- a bilayer of SnSSe (S-Sn-Se from the bottom) on SnSSe (Se-Sn-S from the bottom) sliding from AcB CbA to AcB AcB stacking, sites lettered from the bottom, anions in capitals: r2SCAN+rVV10 (remark: not checked against measurements) peak interlayer shear stress (out of AcB AcB stacking) 433 MPa
- bilayer of α-In2Se3-type In2S3 (fourfold side down) on α-In2Se3-type In2S3 (fourfold side up) sliding from AcBbA BaAcB to AcBbA CbBaC stacking, sites lettered from the bottom, anions in capitals: rev-vdW-DF2 (remark: not checked against measurements; a layer's own planes slip at some shifts, so it may keep its form only by symmetry) peak interlayer shear stress (out of AcBbA CbBaC stacking) 355 MPa